Compound & Space group & Case & experiment & Method & Remark & Result \\
\hline
GaP & R-3m, rhombohedral & - & GaP (phase not stated): band gap = 2.26 eV (indirect, approximate) & r²SCAN & - & computed width of the largest electronic gap close to EF 1.053 eV; computed energy gap between occupied and unoccupied states 1.053 eV \\
RuSc & R-3m, rhombohedral & neutral vacancy on the Ru sublattice (VRu), biaxial ε∥ = +2% on (111), 32 atoms/cell & - & PBEsol & - & DOS within ~0.4 eV of EF 0.851 states/eV per atom \\
HfTi2CN2 & I4/mmm, tetragonal & - & - & PW91 & - & DOS within ~0.2 eV of EF 0.372 states/eV per atom \\
BaCaTiRuO6 & Pmmm & - & - & LDA & - & incompressibility 209 GPa \\
AlInO3(11-20) surface & R3m, rhombohedral & 6.6 Å thick & - & HSEsol & - & EA 4.57 eV \\
ordered Ge2.5Si2.5C & Pm, monoclinic & Ga dopant on a Ge site (GaGe) (site 2 of 5), 1-in-20 replacement & - & PBE & doubtful: it includes the strain energy of another functional's geometry & substitution energy 0.30 eV \\
gahnite (Al2ZnO4) & - & - & - & HSE06+D3(BJ) & - & computed E_gap 6.23 eV \\
HfN & Fm-3m, cubic & Ti dopant on a Hf site (TiHf), 1-in-16 replacement & - & BLYP & - & DOS within ~0.4 eV of EF 0.288 states/eV per atom \\
orthorhombic PtSi & Pnma & (010) surface, 3.6 Å film & - & r²SCAN & doubtful: it includes the strain energy of another functional's geometry & surface formation energy 1.20 J/m2 \\
monoclinic YLiO2 & - & neutral Li-on-Y antisite defect (LiY), 32-atom host supercell & - & LDA & - & computed width of the largest electronic gap close to EF 4.090 eV; computed energy gap between occupied and unoccupied states 0.000 eV \\
TiVO4 & Cmmm & - & - & PBE & - & DOS within ~0.4 eV of EF 0.426 states/eV per atom; spin polarization near the Fermi level 90.34 %; largest local spin magnetic moment μ_spin 0.930 μB \\
MnFe2 & Fmmm & - & - & MEAM (force field) & - & Hill shear modulus 74.23 GPa; E_Hill 193.1 GPa; Voigt-Reuss-Hill Poisson ratio ν_VRH 0.301; polycrystalline longitudinal elastic wave velocity vl 5.797 km/s; speed of sound (shear waves, polycrystal) 3.094 km/s; Debye temperature (elastic) 450.8 K \\